Crystal	System	Functional	Remark	Result
bare Rh(111) surface	surface Rh atom (bonded to 9 Rh, and to Si of the adsorbate; 0.1 Å above the adsorbate-free surface's top heavy atom) beside reacted SiH3 (split into SiH (on Rh) and 2 × H (on Rh)), adsorbed at a surface density of 1.01 × 10¹⁴ per cm²	r²SCAN+rVV10	other products may be lower	smallest bonded Rh–Rh distance 2.61 Å; largest bond length d(Rh–Rh) 2.79 Å; Rh–Si(ads) bond length 2.28 Å
Zr(NMe2)4 adsorbed on α-quartz SiO2(0001) with 9.7 geminal silanols per nm²	associative (non-dissociative) adsorption at 0.70 nm⁻²	r²SCAN+rVV10	at best metastable, as a reacted form is lower in r2SCAN+rVV10	smallest interatomic distance between non-bonded adsorbate Zr and surface O atoms 3.41 Å
exchange reaction WCl₅(g) + Si₂H₆(g) → WHCl₄(g) + SiH₃SiH₂Cl(g)	-	CCSD(T)//ωB97X-D3(BJ)	not checked against measurements; strong spin-orbit coupling is left out	heat of reaction ΔH at 298 K 0.0 kJ mol⁻¹
wurtzite-type GaN with lanthanum substituted on 4.17% of the cation sites	stress-free, single Ga₄₆La₂N₄₈ special quasirandom structure, lowest-barrier path found without constraints for polarization reversal in 48 formula units	r²SCAN+rVV10	-	VTS per cation 23.86 Å³; transition-state c/a ratio 1.649; calculated band gap (at the transition state) 2.0 eV
the gas-phase dissociation AlCl(NMe2)2 → AlCl(NMe2) + NMe2	-	PBE0-D3(BJ)//ωB97X-D3(BJ)	not checked against measurements	bond dissociation energy (BDE) at 0 K 3.67 eV
CH2 adsorbed on Ir(111) precovered with 5.8 I per nm²	1.03 nm² cell	rev-vdW-DF2	an adsorbed state may be short-lived	net Bader charge of the adsorbate -0.22 e; change in surface work function after adsorption 0.19 eV; ω_max of the adsorbate (harmonic) 3028 cm-1
pristine am-InGaZnO₄ surface	Cl atom (bonded to Hf) of intact adsorbed HfCl4, adsorbed at a surface density of 0.86 × 10¹⁴ per cm²	r²SCAN+rVV10	one small patch, and a learned potential made the glass	bond length d(Cl-Hf) 2.33 Å; height along the surface normal, measured from the adsorbate-free slab's topmost heavy atom 2.8 Å
a-In-Zn-O (cation ratio In:Zn = 1:2)	O atom (neighbours Zn at 2.04 Å (which has 5 O), In at 2.10 Å (5 O), In at 2.15 Å (6 O); 3.18 Å from the defect) at an O vacancy (charge +1; the missing O was bonded to 2 In and 1 Zn; nearest metals Zn at 1.7 Å, In at 2.1 Å, In at 2.1 Å, Zn at 2.9 Å and Zn at 3.2 Å)	HSE06 on r²SCAN geometries	not checked against measurements; a learned potential made the glass; this form is never the stable one in HSE06	¹⁷O isotropic hyperfine coupling constant -30.5 MHz; ¹⁷O hyperfine principal value (smallest in magnitude) -17.1 MHz; intermediate-magnitude ¹⁷O A-tensor principal component -17.4 MHz; largest-magnitude principal value of the ¹⁷O hyperfine tensor -56.9 MHz
antiparallel bilayer of HfS2 with its upper layer shifted 5/12 of the cell's long diagonal from AbC CbA stacking	sites lettered from the bottom, anions in capitals, AbC AcB is at 1/3	r²SCAN+rVV10	not checked against measurements	ΔE vs. AbC AcB stacking 6.63 meV per unit cell; vertical separation between the closest atomic planes of neighboring layers 3.141 Å; potential step (top vacuum minus bottom vacuum) 23.1 mV
aqueous Si-O bond rupture in the Si(NH₂)₂(OH)-OSiH₃ cluster model of Si oxynitride with F⁻ as the etching species	3 additional explicit water molecules, 1 M etchant, associative mechanism	B3LYP-D4/C-PCM	this method missed its lab check	Gibbs free energy rise ΔG (25 °C, between the two barrier-defining points of ωB97M-V) 78.0 kJ mol⁻¹
tetragonal ZrO₂:Sn (P42/nmc, Sn at 37.5% of cations)	fully relaxed Zr₂₀Sn₁₂O₆₄ supercell, one special quasi-random structure	hybrid DFT (HSE06)	not checked against measurements; the tetragonal cell is distorted, and is tetragonal only on average	⟨ε∞⟩ 4.42
amorphous In-Ga-Zn oxide (In:Ga:Zn = 1:3:6)	Zn atom (neighbours O at 1.84, 1.91 and 1.95 Å; nearest metal Zn at 2.90 Å; 2.45 Å from the defect) at an O vacancy (charge +2; the missing O was bonded to 1 In, 1 Ga and 1 Zn; nearest metals Ga at 2.3 Å, Zn at 2.4 Å, In at 2.5 Å, Ga at 2.7 Å and Zn at 3.2 Å)	DFT (r2SCAN)	such values missed their lab check; a learned potential made the glass	⁶⁷Zn C_Q 47.8 MHz; quadrupolar asymmetry parameter ηQ 0.61